First-principles data

Calculations on Ti2PTe (space group R3m) with r²SCAN yield a mean Bader basin volume V_Bader of Ti of 10.8 Å3, a mean Bader basin volume V_Bader of P of 22.3 Å3 and a mean Bader basin volume V_Bader of Te of 29.8 Å3.